First-principles data

## amorphous InGaZnO4 (cooled at 3 K/ps), O atom (bonded to 1 Ga and 2 Zn; 3.42 Å from the defect) at interstitial H (charge +1; as a hydroxyl; nearest metals Zn at 2.3 Å, Ga at 2.4 Å, In at 2.5 Å, In at 2.8 Å and Zn at 3.0 Å)
DFT (r2SCAN) results
remark: not checked against measurements; a learned potential made the glass; includes a lasting rearrangement of the glass; without the cell's charged background, about 0.2 eV higher per unit of positive charge; with the core hole its sign may differ
initial-state oxygen 1s core-electron binding energy minus its mean value in the film without defects: -0.45 eV
O 1s binding energy shift without final-state effects, relative to the same atom in the absence of the defect: 0.08 eV